Simulation summary

As1 In6 P2 Sb3 (space group No. 25) was studied in AM05 (remark: doubtful: it includes the strain energy of another functional's geometry), where its excess enthalpy over a mechanical mixture of Pmm2 In₃PAs₂ and Pmm2 In₃PSb₂ equals 13.14 meV/atom.